Ni21Al2B6 in Fm-3m
functional: DFT-r2SCAN
log moment slope with log volume: 3.25
hydrostatic bulk modulus: 241 GPa

V5Cr4Ir in P4/mmm
functional: DFT-r2SCAN
log moment slope with log volume: 5.91
hydrostatic bulk modulus: 151 GPa

CaY12Co6 in Im-3
functional: DFT-r2SCAN
log moment slope with log volume: 3.16
hydrostatic bulk modulus: 40.5 GPa

Ni2PdPt3 in P4/mmm
functional: DFT-r2SCAN
log moment slope with log volume: 0.54
hydrostatic bulk modulus: 230 GPa

Fe5Al4 in I4/mmm
functional: DFT-r2SCAN
log moment slope with log volume: 0.63
hydrostatic bulk modulus: 138 GPa

V6CrGe in Pm-3
functional: DFT-r2SCAN
log moment slope with log volume: 4.60
hydrostatic bulk modulus: 179 GPa

Ba3Sr2Ir in C2/c
functional: r2SCAN+rVV10
log moment slope with log volume: -0.62
hydrostatic bulk modulus: 12.5 GPa

Nb3S4 in C2/m
functional: DFT-r2SCAN
log moment slope with log volume: 1.68
hydrostatic bulk modulus: 109 GPa